Formula; Case; Method; Remark; Result
N-decorated O vacancy near the interface of amorphous Al2O3 on amorphous InGa3Zn2O8; distance from interface 1 into the amorphous Al2O3: 5.2 Å; hybrid DFT (HSE06); "one site in one model; this method missed its lab check"; isotropic hyperfine coupling constant A_iso of the 14N nucleus with the most spin density, charge state +2 26.3 MHz
an O vacancy with added NH near the interface of amorphous SiO2 on amorphous InGaZnO4; 1.3 Å into the amorphous InGaZnO4 from interface 1; hybrid DFT (HSE06); "one site in one model; the passivant doesn't stay bonded at the defect; this method missed its lab check"; isotropic hyperfine coupling constant A_iso of the 14N nucleus with the most spin density, charge state +3 30.5 MHz